Computed values

## BiAlO3 (R3m, No. 160), same cell size and shape as BiFeO3
PBEsol results
hole mass (harmonic mean over directions): 1.429 m_e